| crystal | space group | functional | result |
|---|---|---|---|
| orthorhombic La5YCu6 | Immm | r2SCAN meta-GGA | interband ε2 (0.5 eV) 53; interband ε2 (0.75 eV) 33; interband ε2 (1 eV) 24; interband ε2 (1.25 eV) 17; interband ε2 (1.5 eV) 14; interband ε2 (2 eV) 13 |
| MgZn2In | Amm2 | r2SCAN meta-GGA | plasma frequency 8.07 eV; rms Fermi velocity 13.1 ×10⁵ m/s; resistivity times mean free path 10.3 ×10⁻¹⁶ Ω m²; lowest plasma frequency 6.53 eV; highest plasma frequency 9.30 eV; resistivity times mean free path along best axis 8.18 ×10⁻¹⁶ Ω m² |
| orthorhombic TlNiPaS3 | Cmcm | r2SCAN shifted to the HSE06 gap | computed onset above band gap 0.16 eV; onset of direct absorption at 10 per μm 1.77 eV; direct absorption at 589 nm 22 per μm; efficiency of an ideal solar cell 0.5 μm thick by direct absorption 27.3 % |
| tetragonal LaWN3 | P4mm | r2SCAN meta-GGA | energy of formation -1.20 eV/atom |
| Tb(SO4)F·H2O | P21/c | r2SCAN meta-GGA | elastic constant (C44) 31.0 GPa; elastic constant (C55) 43.2 GPa; elastic constant (C66) 40.3 GPa; elastic constant (C15) -13.6 GPa; elastic constant (C25) -2.6 GPa; elastic constant (C35) 11.0 GPa |
| MgHfTeO6 | P-31c | r2SCAN meta-GGA | computed least direct gap with spin-orbit coupling 3.63 eV |
| orthorhombic IrCu5Al6 | Immm | r2SCAN meta-GGA | states at the Fermi level 0.18 per eV per atom |
| monoclinic Sc8NiCu2 | C2/m | r2SCAN meta-GGA | nearest neighbours (Sc–Cu) 2.57 Å; nearest neighbours (Sc–Ni) 2.69 Å |